Q: What does HSE06 hybrid DFT give for CaBi2O6 (calcium bismuth oxide) (space group P-31m, No. 162)?
A: The hole mass (harmonic mean over directions) is 3.861 m_e.

Q: What does r²SCAN+D4 give for PF3 (space group Ama2, No. 40) (biaxially strained by +1.5% in the (100) plane, cell otherwise fixed)?
A: The hole mass (harmonic mean over directions) is 5.025 m_e.

Q: What does rev-vdW-DF2 give for Lu2S3 (space group R-3m)?
A: The hole mass (harmonic mean over directions) is 0.734 m_e and the median energy of the optical transitions is 5.363 eV.

Task: estimate the GGA-PBEsol result for Cd3Zn2S3Te2 (space group I-4m2).
Answer: hole mass (harmonic mean over directions) 0.209 m_e, shear modulus (Hill average) 19.48 GPa, Young's modulus (Hill average) 52.44 GPa, elastic constant C11 89.78 GPa and elastic constant C12 31.65 GPa

Q: What does GGA-PBEsol give for NaLa2TaO6 (sodium lanthanum tantalum oxide) (space group P2_1/c, No. 14) (+2.4% (100) biaxial strain) (remark: doubtful)?
A: The hole mass (harmonic mean over directions) is 2.909 m_e.

Task: estimate the HLE16 result for ZrTi2Pt3Si3 (zirconium titanium platinum silicide) (space group P3m1, No. 156) (-1% (0001) biaxial strain).
Answer: hole mass (harmonic mean over directions) 0.732 m_e

Q: What does GGA-PBEsol give for HgZn4SeTe4 (space group P1, No. 1) (biaxially strained by +2.4% in the (001) plane, cell otherwise fixed)?
A: The hole mass (harmonic mean over directions) is 0.109 m_e, the energy relative to the unstrained cell is 10.55 meV/atom and the mean in-plane stress, positive in tension is 2.499 GPa.

Task: estimate the GLLB-SC result for MgCaSrPAs (space group Cmc2_1, No. 36) (+2.4% (100) biaxial strain).
Answer: hole mass (harmonic mean over directions) 0.523 m_e

Q: What does mTASK give for Ag5Te2Cl (space group C2/m, No. 12) (in the unit cell of Ag5Se2Cl)?
A: The hole mass (harmonic mean over directions) is 0.445 m_e.

Task: estimate the DFT-LDA result for Al2GaPAs2 (space group Imm2) (+6.75% shear strain between [100] and [001]).
Answer: hole mass (harmonic mean over directions) 0.230 m_e, energy relative to the unstrained cell 17.53 meV/atom and shear stress 3.855 GPa

Q: What does r²SCAN+rVV10 give for C3I3N3 (space group R-3c, No. 167) (at a pressure of 1.5 GPa) (remark: doubtful)?
A: The hole mass (harmonic mean over directions) is 2.202 m_e.

Task: estimate the DFT-LDA result for YBrClI (space group P-1, No. 2) (+1% axial strain along [010] at fixed cross-section).
Answer: hole mass (harmonic mean over directions) 3.487 m_e

Q: What does GGA-PBEsol give for a sheet of Ga4TeSeS2?
A: The hole mass (harmonic mean over directions) is 0.214 m_e.

Q: What does rVV10 give for C8H9FN2O3 (space group P-1) (remark: doubtful)?
A: The hole mass (harmonic mean over directions) is 2.882 m_e.

Task: estimate the rVV10 result for C3H6Cl6Si3 (space group P-1, No. 2) (at a pressure of 2 GPa).
Answer: hole mass (harmonic mean over directions) 2.780 m_e

Q: What does GGA-PBEsol give for CaTiF6 (calcium titanium fluoride) (space group Fm-3m, No. 225) (+1% (001) biaxial strain) (remark: doubtful)?
A: The hole mass (harmonic mean over directions) is 4.783 m_e.

Task: estimate the r2SCAN meta-GGA result for Ca2GeS4 (space group P2_1/m, No. 11).
Answer: hole mass (harmonic mean over directions) 0.705 m_e

Task: estimate the r2SCAN meta-GGA result for Mg2CdZnS4 (magnesium cadmium zinc sulfide) (space group Cm, No. 8).
Answer: hole mass (harmonic mean over directions) 0.536 m_e

Q: What does GGA-PBEsol give for Al3In3As4P2 (space group Cm, No. 8)?
A: The hole mass (harmonic mean over directions) is 0.188 m_e.

Q: What does rev-vdW-DF2 give for β-PbO (space group Pbcm, No. 57) (+1.6% axial strain along [001] at fixed cross-section) (remark: doubtful)?
A: The hole mass (harmonic mean over directions) is 2.107 m_e.

Q: What does GGA-PBEsol give for CsInMo2O8 (space group P-3m1) (-2.4% uniaxial strain along [11-20]) (remark: doubtful)?
A: The hole mass (harmonic mean over directions) is 3.235 m_e.

Q: What does vdW-DF-cx give for Ruddlesden-Popper SnSr2O4 (space group I4/mmm, No. 139) (at a pressure of 1.5 GPa)?
A: The hole mass (harmonic mean over directions) is 1.335 m_e.

Task: estimate the HLE17 result for C5N4 (space group R3c, No. 161) (at a pressure of 1 GPa) (remark: doubtful).
Answer: hole mass (harmonic mean over directions) 3.735 m_e

Task: estimate the r2SCAN meta-GGA result for KLuS2 (potassium lutetium sulfide) (space group R-3m, No. 166).
Answer: hole mass (harmonic mean over directions) 0.529 m_e, shear modulus (Hill average) 33.39 GPa, Young's modulus (Hill average) 81.92 GPa, elastic constant C11 104.7 GPa and elastic constant C12 26.19 GPa